First-principles data

TlAg2BSe4 (space group No. 82)
functional: HSE06
computed band gap: 0.91 eV

AlCoTi (space group No. 107)
functional: HISS
computed band gap: 0.00 eV

Sc6Ni3RhCo2 (space group No. 71)
functional: LDA (VWN)
computed band gap: 0.00 eV

LiBa2O3 (space group No. 71)
functional: PBEsol
computed band gap: 0.00 eV

CeAu2Mg (space group Fm-3m)
functional: TASK
computed band gap: 0.00 eV

CdZn5S2Se4 (space group No. 1)
functional: HISS+SOC
computed band gap: 2.80 eV

Ca2Mg2SeS3 (space group Amm2)
functional: r2SCAN
computed band gap: 3.10 eV

ZrGe (space group Cmcm), -1.5% biaxial strain in the (001) plane
functional: r2SCAN
computed band gap: 0.00 eV
lab value: unstrained ZrGe (Pnma): band gap 0 eV (metallic, no gap)

In4CdP4Se (space group No. 160)
functional: PBEsol
computed band gap: 0.42 eV

GaSi2Ge (space group No. 160)
functional: HSE06
computed band gap: 0.00 eV

FeRhCoSi (space group F-43m)
functional: HSE06
computed band gap: 0.00 eV

VCu3Se3Te (space group No. 160)
functional: r2SCAN+SOC
computed band gap: 0.78 eV